Simulation summary

Task: estimate the PET-MAD-S 1.6 (machine-learned potential) result for MgTl2As2 in R-3m.
Answer: volume 26.2 Å³ per atom

Task: estimate the MACE-MPA-0 (machine-learned potential) result for MgCdNF in P3m1 (at 1.5 GPa).
Answer: volume 15.8 Å³ per atom

Q: What does DFT (PBEsol) give for CoPt2NiAl4 in I4mm, No. 107 (-2% biaxial strain in the (001) plane)?
A: The calculated band gap is 0.00 eV.

Q: What does DFT (PBEsol) give for Nb4CN3 in Imm2, No. 44 (+3.6% uniaxial strain along [010], other dimensions held)?
A: The mean distance to the nearest neighbour is 2.250 Å, the shortest distance from C to its first shell of neighbours is 2.247 Å and the longest distance from C to its first shell of neighbours is 2.252 Å.